Calculated properties

crystal, symmetry, functional, result
orthorhombic YCuGa4, "Cmcm, #63", DFT-r2SCAN, unscreened plasma energy of free electrons 4.96 eV; least unscreened plasma energy over polarisations 4.43 eV; lowest plasmon 14.20 eV; plasmonic quality −ε1/ε2 at 633 nm 0.31; sunlight absorbed by an opaque piece 30 %; daylight through a 10 nm film 14 %
MgCoSi, Pnma, DFT-r2SCAN, unscreened plasma energy of free electrons 3.54 eV; least unscreened plasma energy over polarisations 3.01 eV; lowest plasmon 18.02 eV; sunlight absorbed by an opaque piece 45 %; daylight through a 10 nm film 27 %; width of hyperbolic range 0.00 eV
orthorhombic Ti5Ru6Zn, "Immm, #71", DFT-r2SCAN, unscreened plasma energy of free electrons 4.05 eV; least unscreened plasma energy over polarisations 3.64 eV; lowest plasmon 10.88 eV; sunlight absorbed by an opaque piece 43 %; daylight through a 10 nm film 11 %; width of hyperbolic range 0.00 eV
tetragonal Y5Pd4Au, "P4/mmm, #123", DFT-r2SCAN, unscreened plasma energy of free electrons 5.67 eV; least unscreened plasma energy over polarisations 5.58 eV; lowest plasmon 11.24 eV; plasmonic quality −ε1/ε2 at 633 nm 0.89; sunlight absorbed by an opaque piece 38 %; daylight through a 10 nm film 54 %
trigonal Rh3Ge2, "P-3m1, #164", DFT-r2SCAN, unscreened plasma energy of free electrons 5.22 eV; least unscreened plasma energy over polarisations 5.04 eV; lowest plasmon 20.54 eV; sunlight absorbed by an opaque piece 46 %; daylight through a 10 nm film 28 %; width of hyperbolic range 0.00 eV
orthorhombic V12RhGe3, "Pmmm, #47", DFT-r2SCAN, unscreened plasma energy of free electrons 2.31 eV; least unscreened plasma energy over polarisations 2.10 eV; lowest plasmon 20.15 eV; plasmonic quality −ε1/ε2 at 633 nm 0.18; sunlight absorbed by an opaque piece 35 %; daylight through a 10 nm film 15 %
tetragonal W3NiIr4, "I4/mmm, #139", DFT-r2SCAN, unscreened plasma energy of free electrons 4.29 eV; least unscreened plasma energy over polarisations 2.92 eV; sunlight absorbed by an opaque piece 36 %; daylight through a 10 nm film 11 %; width of hyperbolic range 0.00 eV; mean interband ε2 from 800 to 2500 nm 56
MgRuRhSb, F-43m, DFT-r2SCAN, unscreened plasma energy of free electrons 3.48 eV; lowest plasmon 17.90 eV; sunlight absorbed by an opaque piece 49 %; daylight through a 10 nm film 25 %; mean interband ε2 from 800 to 2500 nm 24
Ca4MgZn3, R-3m, DFT-r2SCAN, unscreened plasma energy of free electrons 5.38 eV; least unscreened plasma energy over polarisations 5.31 eV; lowest plasmon 11.14 eV; plasmonic quality −ε1/ε2 at 633 nm 0.31; sunlight absorbed by an opaque piece 31 %; daylight through a 10 nm film 36 %
tetragonal Au6Zn, "P4/mmm, #123", DFT-r2SCAN, unscreened plasma energy of free electrons 6.46 eV; least unscreened plasma energy over polarisations 6.19 eV; plasmonic quality −ε1/ε2 at 633 nm 1.9; sunlight absorbed by an opaque piece 24 %; daylight through a 10 nm film 42 %; width of hyperbolic range 0.00 eV
hexagonal MnBe2, "P6_3/mmc, #194", DFT-r2SCAN, unscreened plasma energy of free electrons 1.79 eV; lowest plasmon 20.55 eV; sunlight absorbed by an opaque piece 43 %; daylight through a 10 nm film 24 %; mean interband ε2 from 800 to 2500 nm 44
HfRhIrAl, F-43m, DFT-r2SCAN, unscreened plasma energy of free electrons 4.51 eV; lowest plasmon 19.15 eV; sunlight absorbed by an opaque piece 51 %; daylight through a 10 nm film 31 %; mean interband ε2 from 800 to 2500 nm 19